First-principles data

ZrNbTaAu2 [Cmcm]
functional: r2SCAN meta-GGA
density: 13.63 g/cm³
mean distance to the nearest neighbour: 2.857 Å
lattice constant a: 4.863 Å
lattice constant b: 15.63 Å
lattice constant c: 4.867 Å
mean distance from Nb to its 14 nearest neighbours: 3.087 Å

plattnerite (PbO2), Br substitutional on O, 1/16 substitution
functional: DFT (PBEsol)
theoretical gap between filled and empty levels: 0.000 eV

tetragonal HfTa2MoC4 [I-4m2], neutral vacant Mo site, 32-site supercell
functional: HSE12s
density of states within about 0.4 eV of the Fermi level: 0.241 states/eV per atom

monoclinic HfTi5N4O6 [Cm]
functional: r2SCAN meta-GGA
lattice constant a: 9.920 Å
lattice constant b: 3.867 Å
lattice constant c: 9.892 Å

orthorhombic K3HWOS4 [Pmn21]
functional: PBE0
theoretical widest gap near the Fermi level: 4.193 eV
theoretical gap between filled and empty levels: 4.193 eV

B1 InAs, Na substitutional on In, 1/16 substitution
functional: r2SCAN meta-GGA
remark: doubtful
substitution energy: -0.2 eV

K2CuO2, thin film exposing the (110) face, approximately 11 Å thick, indexed in the ordered unit cell, with Ni on the outermost Cu sites
functional: DFT-LDA
remark: doubtful: the run may have ended in a false, metastable or unconverged electronic or spin state
density of states within about 0.2 eV of the Fermi level: 0.991 states/eV per atom
spin polarisation near the Fermi level: -1.89 %
largest spin moment on one atom: 1.156 μB

tetragonal HfPd9Zn2 [P4/mmm], Cu substitutional on Pd (site 3 of 4), 1/18 substitution
functional: MACE-MPA-0 (machine-learned potential)
substitution energy: -0.1 eV

hexagonal Zr5Sb3As [P63/mcm], Pb substitutional on Sb, 1/12 substitution
functional: DFT (PBEsol)
substitution energy: 0.8 eV

HfTaFe4 [F-43m], neutral Ta-on-Fe antisite, 24-atom cell, from the pure elements
functional: SevenNet-l3i5 (machine-learned potential)
formation energy: 0.6 eV

orthorhombic CdZn2STe2 [C222]
functional: r2SCAN-L
theoretical gap between filled and empty levels: 0.178 eV

In2TeS [R3m]
functional: PET-MAD-S 1.6+D3(BJ) (machine-learned potential)
lowest optical phonon at the zone centre (negative if imaginary): 40.63 cm⁻¹

cubic Nb3Cr [Fm-3m], neutral vacant Nb site (next to 4 Cr and 4 Nb), 32-site supercell
functional: HSE06 hybrid DFT
density of states within about 0.4 eV of the Fermi level: 0.866 states/eV per atom

tetragonal Ti5S4 [I4/m]
functional: r2SCAN meta-GGA
density of states within about 0.2 eV of the Fermi level: 0.778 states/eV per atom

orthorhombic Na4TlI5 [Immm], (010) surface, 6.6 Å thick
functional: HSE06 hybrid DFT
electron affinity: 1.8 eV

cubic CsBaIrH6 [F-43m], Sn substitutional on Ir, 1/8 substitution
functional: r2SCAN+rVV10
net spin moment of the cell: 1 μB
largest spin moment on one atom: 0.021 μB